{"formula": "VN", "sg": "P-6m2", "case": "dissolved Ge, rich limits set by the pure elements or spontaneous vacancies, ignoring other compounds", "xc": "RPBE on r2SCAN geometries", "remark": "the same calculation in r2SCAN missed its lab check; this route is in doubt", "equilibrium activation energy for diffusion by the V vacancy mechanism, relative to its most stable site (V-rich limit) [eV]": 6.60, "activation energy for N-vacancy-mediated diffusion at equilibrium under V-rich conditions, referenced to the most stable site [eV]": 3.93, "activation energy for V-vacancy-mediated diffusion at equilibrium under N-rich conditions, referenced to the most stable site [eV]": 4.22, "equilibrium activation energy Q for diffusion via N vacancies in the N-rich limit, measured from its lowest-energy site [eV]": 9.33}
{"formula": "V2N", "sg": "P-31m", "case": "K in solid solution, chemical potentials bounded by the elemental phases or spontaneous vacancy formation, competing compounds not considered", "xc": "optB86b-vdW on r2SCAN geometries", "remark": "the same calculation in r2SCAN missed its lab check", "equilibrium activation energy for diffusion by the V vacancy mechanism, relative to its most stable site (V-rich limit) [eV]": 4.60, "activation energy for V-vacancy-mediated diffusion at equilibrium under N-rich conditions, referenced to the most stable site [eV]": 2.95}